| formula | case | functional | remark | integrated IR absorption intensity per cell, polarised along the surface normal [km/mol] |
|---|---|---|---|---|
| (101)-oriented alpha-cristobalite SiO₂ with 4.9 Q3 Si-OH surface sites per nm² | band of the antisymmetric deformation of CH3 bonded to N (4 modes per cell) at the reacting site before the step O-Hf(C5H5)(NMe2)(OH)* + H2O → O-Hf(C5H5)(OH)2* + HNMe2 (earlier: HfCp(NMe2)3 binds at O-H and loses NMe2 as HNMe2, then H2O replaces the grafted group's NMe2 with OH, releasing HNMe2), simulation cell of 1.6 nm² | r²SCAN+rVV10 | not checked against measurements | 6.7 |
| amorphous InGaZnO4 with 6.9 OH per nm² | band of the C-C stretch of CH3 bonded to C (mixed with the rock of CH3 bonded to C; antisymmetric N-C stretch of CH2 bonded to C and N; the higher in wavenumber of 2 such; one mode per cell) at the reacting site before the step O-SiH2(NEt2)* + H2O → O-SiH2(OH)* + HNEt2 (earlier: SiH2(NEt2)2 binds at O-H and loses NEt2 as HNEt2), 1.2 nm² cell | r²SCAN+rVV10 | not checked against measurements; one small patch, and a learned potential made the glass | 2.1 |
| Si(100)-(2×1) with the dangling bond of each dimer atom saturated by H | band of the skeletal bend at N bonded to two C and Hf (mixed with the skeletal bend at Hf bonded to three N and Si; the 2nd highest in wavenumber of 3 such; one mode per cell) at the reacting site after the step Si-H* + Hf(NEt2)4 → Si-Hf(NEt2)3* + HNEt2, simulation cell of 1.2 nm² | r²SCAN+rVV10 | not checked against measurements; the product may have lower forms | 3.3 |
| hydroxylated m-HfO₂(1̄11) surface (OH coverage: 2.3 nm⁻² terminal, 2.3 nm⁻² bridging) | band of the antisymmetric Hf-O stretch of O bonded to three Hf and Mo (mixed with the antisymmetric Mo-F stretch of F bonded to Hf and Mo; the lower in wavenumber of 2 such; one mode per cell) at the reacting site after the step O-H* + MoF6 → O-MoF5* + HF, simulation cell of 1.3 nm² | rev-vdW-DF2 | not checked against measurements; other bonds also changed, which the equation doesn't show; the product may have lower forms; less sure, as it couples to atoms that were held | 0.8 |
| β-Si₃N₄(0001) (NH₂: 6.0 nm⁻², NH: 6.0 nm⁻²) | band of the skeletal bend at C bonded to O and Ru (mixed with the skeletal bend at Ru bonded to six C and N; the higher in wavenumber of 2 such; one mode per cell) at the reacting site after the step Ru(chd)(CO)3 → Ru(chd)(CO)2* + CO (chd = 1,3-cyclohexadiene), simulation cell of 1.5 nm² | GGA-PBEsol | not checked against measurements; the product may have lower forms; less sure, as it couples to atoms that were held | 0.0 |